{"compound": "amorphous Ta2O5 with 4.7 OH/nm²", "system": "reaction AcOH → OAc* + H* (by O-H scission; AcOH = acetic acid), cell footprint 1.27 nm², gas pressure set to 10 Pa", "method": "transition-state theory on rev-vdW-DF2//r2SCAN+rVV10", "remark": "this method missed its lab check on sticking probabilities; one patch of a glass that a learned potential made; the slab has a lower form; with estimated vibrations", "log10(k/s⁻¹) from the adsorbed state at 250 °C": 9.5}
{"compound": "amorphous MoO3 with 4.1 OH per nm² (a model of molybdenum's native oxide)", "system": "reaction [C4H9S]* + MoCl5 → Cl* + [C4H9S]MoCl4 at a full inhibitor layer of butanethiol (bound by BuSH + OH* → C4H9S* + H2O; 4.1 per nm²), less one molecule per cell,, 1.46 nm² cell, gas at 10 Pa", "method": "transition-state theory on HSE06-D3(BJ)//r2SCAN+rVV10", "remark": "not checked against measurements; one patch of a glass that a learned potential made; with estimated vibrations", "log10(k/s⁻¹) from the adsorbed state at 400 °C": 6.9}
{"compound": "clean (100) surface of TiN", "system": "reaction MeSH → CH3S* + H* (by C-H scission, with the H going to the surface's N; MeSH = methanethiol), cell footprint 1.16 nm², gas pressure set to 10 Pa", "method": "transition-state theory on optB88-vdW//r2SCAN+rVV10", "remark": "r2SCAN+rVV10 missed its lab check on sticking probabilities; with estimated vibrations", "log10(k/s⁻¹) from the adsorbed state at 250 °C": 1.0}
{"compound": "methylated amorphous SiO2 (a model of SiOCH), with 2.8 Si-CH3 and 1.4 OH per nm²", "system": "reaction CF3C2H4SH → C3H4F3S* + H* (by S-H scission, opening one of the surface's Si-O bonds), 1.45 nm² cell, gas at 10 Pa", "method": "transition-state theory on rev-vdW-DF2//r2SCAN+rVV10", "remark": "this method missed its lab check on sticking probabilities; one patch of a glass that a learned potential made; the slab may have a lower form; with estimated vibrations", "log10(k/s⁻¹) from the adsorbed state at 250 °C": -1.5}
{"compound": "amorphous HfO2 with 6.7 OH per nm²", "system": "reaction Ru(tmm)(CO)3 → Ru(tmm)(CO)2* + CO (Ru(tmm)(CO)3 = tricarbonyl(trimethylenemethane)ruthenium) at a full inhibitor layer of butylphosphonic acid (bound by BuPO3H2 + OH* → PC4H10O3* + H2O; 3.3 per nm²), less one molecule per cell,, 1.19 nm² cell, gas at 10 Pa", "method": "transition-state theory on ωB97M-V//r2SCAN+rVV10", "remark": "not checked against measurements; an unconfirmed saddle; one patch of a glass that a learned potential made; with estimated vibrations", "log10(k/s⁻¹) from the adsorbed state at 250 °C": -6.9}
{"compound": "a-Si3N4 slab terminated by NH2 (4.3 nm⁻²) and NH (4.3 nm⁻²)", "system": "reaction Mo(CO)6 → Mo(CO)5* + CO at a full inhibitor layer of pivalic acid (bound by tBuCOOH + NH2* → C5H9O2* + NH3; 3.4 per nm²), cell footprint 1.16 nm², gas pressure set to 10 Pa", "method": "transition-state theory on rev-vdW-DF2//r2SCAN+rVV10", "remark": "not checked against measurements; from a constrained structure, not a true saddle; its edge-sharing tetrahedra may be unusually reactive; one patch of a glass that a learned potential made; the slab has a lower form; with estimated vibrations", "log10(k/s⁻¹) from the adsorbed state at 250 °C": -46.9}
{"compound": "bare W(110) slab", "system": "reaction Mo(NMe2)4 → Mo(NMe2)3* + NMe2* (Mo(NMe2)4 = tetrakis(dimethylamido)molybdenum) at a full inhibitor layer of aniline (bound by aniline → C6H6N* + ½ H2; 2.0 per nm²), cell footprint 1.48 nm², gas pressure set to 10 Pa", "method": "transition-state theory on rev-vdW-DF2//r2SCAN+rVV10", "remark": "not checked against measurements; its electronic state is in doubt; with estimated vibrations", "log10(k/s⁻¹) from the adsorbed state at 250 °C": -11.3}
{"compound": "hydroxylated monoclinic ZrO2 (-111) surface with a bridging OH density of 4.5 nm⁻²", "system": "reaction [C5H13O2Si]* + Ru(tmm)(CO)3 → [C5H13O2Si]Ru(tmm)(CO)2* + CO (Ru(tmm)(CO)3 = tricarbonyl(trimethylenemethane)ruthenium) at a full inhibitor layer of trimethoxy(propyl)silane (bound by Si(nPr)(OMe)3 + H* → SiC5H13O2* + CH4O; 2.3 per nm²), cell footprint 1.33 nm², gas pressure set to 10 Pa", "method": "transition-state theory on ωB97M-V//r2SCAN+rVV10", "remark": "not checked against measurements; from a constrained structure, not a true saddle; with estimated vibrations", "log10(k/s⁻¹) from the adsorbed state at 250 °C": -28.2}
{"compound": "amorphous Al2O3 with 7.2 OH/nm²", "system": "reaction O-H* + MoCp2H2 → O-MoH2(C5H5)* + CpH (MoCp2H2 = bis(cyclopentadienyl)dihydridomolybdenum) at a full inhibitor layer of aniline (bound by aniline + OH* → C6H6N* + H2O; 4.5 per nm²), less one molecule per cell,, cell footprint 1.11 nm², gas pressure set to 10 Pa", "method": "transition-state theory on rev-vdW-DF2//r2SCAN+rVV10", "remark": "not checked against measurements; from a constrained structure, not a true saddle; one patch of a glass that a learned potential made; the slab has a lower form; with estimated vibrations", "log10(k/s⁻¹) from the adsorbed state at 250 °C": -45.9}
{"compound": "(0001) surface of cobalt with all fcc hollow sites occupied by hydrogen atoms", "system": "reaction aniline → C6H6N* + H* (by C-H scission), cell footprint 0.84 nm², gas pressure set to 10 Pa", "method": "transition-state theory on optB88-vdW//r2SCAN+rVV10", "remark": "r2SCAN+rVV10 missed its lab check on sticking probabilities; with estimated vibrations", "log10(k/s⁻¹) from the adsorbed state at 250 °C": -11.3}
{"compound": "Si(100)-(2×1), with one Cl on each dimer atom", "system": "reaction PH2(tBu) → PH(tBu)* + H* (opening one of the surface's Si-Si bonds; PH2(tBu) = (tert-butyl)phosphine), 1.18 nm² cell, gas at 10 Pa", "method": "transition-state theory on ωB97M-V//r2SCAN+rVV10", "remark": "r2SCAN+rVV10 missed its lab check on sticking probabilities; with estimated vibrations", "log10(k/s⁻¹) from the adsorbed state at 250 °C": -5.4}
{"compound": "bare Ru(0001) slab", "system": "reaction Ru(tmm)(CO)3 → Ru(tmm)(CO)2* + CO* (Ru(tmm)(CO)3 = tricarbonyl(trimethylenemethane)ruthenium) at a full inhibitor layer of ethanol (bound by EtOH → C2H5O* + ½ H2; 5.7 per nm²), cell footprint 1.57 nm², gas pressure set to 10 Pa", "method": "transition-state theory on rev-vdW-DF2//r2SCAN+rVV10", "remark": "not checked against measurements; from a constrained structure, not a true saddle; the inhibitors move aside, over an unknown barrier; the top may be a constrained point on the way into the layer; with estimated vibrations", "log10(k/s⁻¹) from the adsorbed state at 250 °C": -8.9}
{"compound": "bare Mo(110) slab", "system": "reaction EtSH → C2H5S* + H* (by C-H scission; EtSH = ethanethiol), cell footprint 1.12 nm², gas pressure set to 10 Pa", "method": "transition-state theory on rev-vdW-DF2//r2SCAN+rVV10", "remark": "this method missed its lab check on sticking probabilities; with estimated vibrations", "log10(k/s⁻¹) from the adsorbed state at 250 °C": 7.1}
{"compound": "Cu native-oxide surrogate, Cu2O(100) with 5.6 bridging OH per square nanometer", "system": "reaction O-H* + MoO2Br2 → O-MoOBr2(OH)*, cell footprint 1.43 nm², gas pressure set to 10 Pa", "method": "transition-state theory on rev-vdW-DF2//r2SCAN+rVV10", "remark": "this method missed its lab check on sticking probabilities; an electron probably moves on adsorption; its electronic state is in doubt; with estimated vibrations", "log10(k/s⁻¹) from the adsorbed state at 250 °C": 3.4}
{"compound": "bare Cu(111) slab", "system": "reaction Ru(EtCp)2 → Ru(EtCp)* + EtCp* (Ru(EtCp)2 = bis(ethylcyclopentadienyl)ruthenium) at a full inhibitor layer of methanesulfonic acid (bound by MeSO3H → CH3SO3* + ½ H2; 5.4 per nm²), less one molecule per cell,, cell footprint 1.48 nm², gas pressure set to 10 Pa", "method": "transition-state theory on optB88-vdW//r2SCAN+rVV10", "remark": "not checked against measurements; a surface atom is drawn up, over an unknown barrier; from a constrained structure, not a true saddle; the inhibitors move aside, over an unknown barrier; the reference layer relaxed to a lower form; with estimated vibrations", "log10(k/s⁻¹) from the adsorbed state at 250 °C": -9.7}
{"compound": "a-WO3 with 4.1 OH/nm² (W native oxide model)", "system": "reaction O-H* + Hf(MeCp)2Me(OMe) → O-Hf(MeCp)2(OMe)* + CH4 (Hf(MeCp)2Me(OMe) = methoxo(methyl)bis(methylcyclopentadienyl)hafnium), cell footprint 1.46 nm², gas pressure set to 10 Pa", "method": "transition-state theory on HSE06-D3(BJ)//r2SCAN+rVV10", "remark": "r2SCAN+rVV10 missed its lab check on sticking probabilities; an approximate top, which may be no true saddle; one patch of a glass that a learned potential made", "log10(k/s⁻¹) from the adsorbed state at 250 °C": 11.5}
{"compound": "amorphous TiO2 with 4.1 OH/nm²", "system": "reaction O-H* + Ru(tmm)(CO)3 → O-Ru(CO)3(tmm·H)* (Ru(tmm)(CO)3 = tricarbonyl(trimethylenemethane)ruthenium) at a full inhibitor layer of butanethiol (bound by BuSH + OH* → C4H9S* + H2O; 2.7 per nm²), cell footprint 1.46 nm², gas pressure set to 10 Pa", "method": "transition-state theory on optB88-vdW//r2SCAN+rVV10", "remark": "not checked against measurements; a higher saddle may lie on the way; a surface atom is drawn up, over an unknown barrier; an unconfirmed saddle; one patch of a glass that a learned potential made; with estimated vibrations", "log10(k/s⁻¹) from the adsorbed state at 250 °C": -3.5}
{"compound": "AlN(0001) with 0.75 ML NH2 + 0.25 ML NH3 on the surface Al atoms", "system": "reaction N-H* + Mo(C6H6)2 → N-Mo(C6H6)(C6H6·H)*, cell footprint 1.00 nm², gas pressure set to 10 Pa", "method": "transition-state theory on HSE06-D3(BJ)//r2SCAN+rVV10", "remark": "r2SCAN+rVV10 missed its lab check on sticking probabilities; a lower path may exist; an upper limit; the polar slab has an unscreened field; with estimated vibrations", "log10(k/s⁻¹) from the adsorbed state at 250 °C": -23.4}